Calculated properties

Within r2SCAN, the (111) GdNi2Sn2 surface in P4/nmm, #129 is found to have a surface energy per unit area of 1.3 J m⁻².

Within r2SCAN, the (110) surface of MgAl2Te4 in I-4 is found to have a surface energy per unit area of 0.5 J m⁻².

the (011) La2Ru surface in Pnma, #62 was studied in r2SCAN, where its surface energy per unit area equals 0.8 J m⁻².

Within r2SCAN, the (001) ordered Ta0.5Nb2.5C2 surface in C2/m, #12 is found to have a surface energy per unit area of 2.8 J m⁻².

Within r2SCAN, the (210) MnCoAs surface in Pnma, #62 is found to have a surface energy per unit area of 1.1 J m⁻².

the (010) Cs2ZrAs2 surface in Ibam, #72 was studied in r2SCAN, where its surface energy per unit area equals 0.2 J m⁻².

the (10-1) NaSn2Se3 surface in C2/m, #12 was studied in r²SCAN+rVV10, where its surface energy per unit area equals 0.3 J m⁻².

Within r2SCAN, the (01-15) Y2Rh3Ge surface in R-3m, #166 is found to have a surface energy per unit area of 1.6 J m⁻².